CH₃C* + O* → CH₂C* + OH* on Ru(0001) by optB88-vdW//rev-vdW-DF2 (remark: not checked against measurements) → ΔE_rxn (species adsorbed separately) 0.68 eV
the reaction MoO(OH)Br2* → MoOBr2* + OH* on Mo(110) by r2SCAN+rVV10//rev-vdW-DF2 (remark: this method puts whole depositions too far uphill) → ΔE_rxn (species adsorbed separately) -0.07 eV